{"compound": "an NbOI2-type monolayer of NbOClBr (Cl above, Br below)", "system": "in a form that is antipolar, with alternate rows of cells reversed, on the polar form's lattice", "method": "r2SCAN", "remark": "not checked against measurements", "total energy with respect to the polar structure [meV per 8-atom cell]": 0.6}
{"compound": "an NbOI2-type monolayer of NbOFCl (Cl and F on alternate bridges, with the metals paired across Cl)", "system": "second-lowest form kept from a search in a 2×1 cell, on the polar form's lattice, space group P2/m", "method": "r2SCAN+rVV10", "remark": "not checked against measurements; only roughly relaxed, and may have returned to the polar or another known form", "total energy with respect to the polar structure [meV per 8-atom cell]": -5, "magnitude of the dipole potential step across it [V]": 0.00, "thickness between the outermost atomic planes [Å]": 3.90}
{"compound": "NbOI2-type TaOFCl monolayer, F above / Cl below", "system": "with no polar displacement, on the polar form's lattice", "method": "LDA", "remark": "not checked against measurements; it has no polar well", "total energy with respect to the polar structure [meV per 8-atom cell]": 0.0}
{"compound": "TaOClBr monolayer adopting the NbOI2 structure, bridging Cl and Br alternating, metals dimerized across Cl", "system": "zero polar displacement, variable-cell relaxed", "method": "r2SCAN", "remark": "not checked against measurements; it has no polar well", "total energy with respect to the polar structure [meV per 8-atom cell]": 0.0}
{"compound": "an NbOI2-type monolayer of NbOBr2", "system": "at +2% strain along the halogen-bridged axis with the other axis held, in a form with the cell's two metals shifted opposite ways, on the polar form's lattice", "method": "r2SCAN+rVV10", "remark": "not checked against measurements", "total energy with respect to the polar structure [meV per 8-atom cell]": 5.93}
{"compound": "an NbOI2-type monolayer of TaOI2", "system": "in a form with no polar shift, on the polar form's lattice", "method": "r2SCAN", "remark": "not checked against measurements; it has no polar well", "total energy with respect to the polar structure [meV per 8-atom cell]": 0.0}
{"compound": "2D TaOBr2 (monolayer, NbOI2 prototype)", "system": "with no polar displacement, on the polar form's lattice", "method": "r2SCAN+rVV10", "remark": "not checked against measurements; it has no polar well", "total energy with respect to the polar structure [meV per 8-atom cell]": 0.0}